DFT results

According to GW (G0W0 from PBEsol), antifluorite Li₂S (Fm3̄m, cubic) has a theoretical E_g^dir of 5.915 eV.
According to GGA-PBE, InAl5P2As4 (Pmm2) (+1.2% biaxial strain in the (010) plane) has a theoretical E_g^dir of 1.393 eV.
According to RPBE, anatase HfO₂ (I4₁/amd, tetragonal) has a theoretical E_g^dir of 4.737 eV. In experiments on HfO2 (phase not stated), the smallest direct gap is 5.9 eV.
According to DFT-LDA, tetragonal ordered PbZr₀.₅Ti₀.₅O₃ (P4mm, tetragonal) (under biaxial strain of +2.4% in the (001) plane) has a theoretical E_g^dir of 1.796 eV.
According to GGA-PBE, La2ScYO6 (P4/mmm) has a theoretical E_g^dir of 1.957 eV.
At the rev-vdW-DF2 level, monoclinic Sn₂OF₂ (C2/m, monoclinic) (under biaxial strain of +0.5% in the (001) plane) shows a theoretical E_g^dir of 2.597 eV.
At the GW (G0W0 from PBE) level, tetragonal PbTiO₃ (under biaxial strain of -1.2% in the (100) plane) shows a theoretical E_g^dir of 4.343 eV.
At the GGA-PBEsol level, trigonal ordered Sn₀.₂Si₀.₈C (P3m1, trigonal) shows a theoretical E_g^dir of 2.112 eV.